DFT results

Calculations on ordered AlTe0.25Se0.25S0.5 (space group Pm, #6) with GW (G0W0@PBE) yield a calculated minimum direct band gap of 2.516 eV.
Calculations on ordered NaAl0.5In0.5Si2O6 (space group C2, #5) with PBE0@PBE yield a calculated minimum direct band gap of 6.922 eV.